{"compound": "amorphous InGaZnO4", "system": "O atom (bonded to 1 Ga and 2 Zn; 2.93 Å from the defect) at interstitial H (charge -1; as H on metal; nearest metals Zn at 1.7 Å, Zn at 1.7 Å, In at 2.6 Å, Ga at 3.3 Å and Zn at 3.3 Å)", "method": "HSE06 on r²SCAN geometries", "remark": "such values missed their lab check; a learned potential made the glass; usually not the lowest form at this charge", "¹⁷O C_Q [MHz]": 4.99}